RbCdPuBr6 (P-31c) | r2SCAN+U | average Bader volume of Rb: 30.6 Å³ | average Bader volume of Cd: 17.2 Å³ | average Bader volume of Pu: 21.7 Å³ | average Bader volume of Br: 42.3 Å³
CsTl2UCl6 (R3, no. 146) | r2SCAN+U | electric field gradient V_zz at Cs: 3.92 ×10²¹ V/m² | quadrupole asymmetry parameter for cesium: 0.00 | magnitude of e²qQ/h at the Cs site: 0.325 MHz | highest Cs NQR frequency: 0.070 MHz
Sr3Cu2IrO9 (P-3m1, no. 164) | r2SCAN | Cu-projected spin moment magnitude from a calculation with spin-orbit coupling: 0.68 μB | Ir-projected spin moment magnitude from a calculation with spin-orbit coupling: 1.04 μB
CsAuO (I4/mmm) | r2SCAN+rVV10 | energy separation ΔE to the next valence band: 0.68 eV
Ag2In2SiSe6 (Cc, no. 9) | r2SCAN+rVV10 | Ag 4d orbital occupancy per atom: 9.9 | Ag 4d-band center vs. VBM (occupied states): -3.04 eV | In 5s orbital occupancy per atom: 1.0 | In 5s-band center vs. VBM (occupied states): -6.03 eV | In 5p orbital occupancy per atom: 1.6 | Si 3p orbital occupancy per atom: 2.3
Pd2Au3Zn4 (C2/m) | r2SCAN | electric field gradient V_zz at Pd: 4.88 ×10²¹ V/m² | quadrupole asymmetry parameter for palladium: 0.30 | magnitude of e²qQ/h at the Pd site: 77.8 MHz | highest Pd NQR frequency: 22.9 MHz
BaAtCl (Pnma, no. 62) | r2SCAN+rVV10 | calculated direct band gap: 3.73 eV | calculated energy gap including spin-orbit interaction: 3.05 eV | calculated minimum vertical band gap in the presence of SOC: 3.05 eV
SrNiPdSn2 (I-4m2) | r2SCAN | average Bader volume of Sr: 19.9 Å³ | average Bader volume of Ni: 18.3 Å³ | average Bader volume of Pd: 23.2 Å³ | average Bader volume of Sn: 26.4 Å³
SrAlO(BO3) (Pccn, no. 56) | r2SCAN | bulk modulus K: 67 GPa
RbIn5S8 (C2/m, no. 12) | r2SCAN | effective hole mass along a direction tilted 21° from the c axis: 0.64 m_0 | b-axis hole effective mass: 1.5 m_0 | hole eff. mass (6° from [101]): 4.7 m_0
BaBiTaO6 (P-31c, no. 163) | r2SCAN | electric field gradient V_zz at O: 7.39 ×10²¹ V/m² | quadrupole asymmetry parameter for oxygen: 0.24 | magnitude of e²qQ/h at the O site: 4.58 MHz | highest O NQR frequency: 1.36 MHz
C2H7N (P21/c, no. 14) | r2SCAN+rVV10 | pressure derivative of the band gap: 341 meV/GPa | calculated ∂E_g/∂(ln V): -3.56 eV | calculated change in the smallest direct energy gap per unit volumetric strain: -3.51 eV | incompressibility K: 10.4 GPa
CsKMg2P2 (P4mm) | r2SCAN+rVV10 shifted to the HSE06 gap | calculated offset of the absorption onset above the band gap: 0.13 eV | photon energy at which the direct absorption coefficient reaches 10 μm⁻¹: 3.10 eV | optical absorption coefficient for vertical transitions at a wavelength of 589 nm: 0.00 per μm | ideal solar cell efficiency for a 0.5 μm thick absorber with direct absorption only: 13.3 %
NpPuBr5 (P21/m, no. 11) | r2SCAN+rVV10 | b-axis hole effective mass: 3.1 m_0 | valence-band hole effective mass at an angle of 18° to a: 18 m_0 | valence-band hole effective mass at an angle of 18° to the reciprocal axis c*: 20 m_0
ZnBe3Se4 (P-43m) | r2SCAN | average Zn Bader charge: 0.80 e | average Be Bader charge: 1.64 e | average Se Bader charge: -1.43 e
RhPd6Pt12 (R-3) | r2SCAN | saturation magnetisation μ_0M_s: 0.31 T | Fermi-level spin polarization: -18 %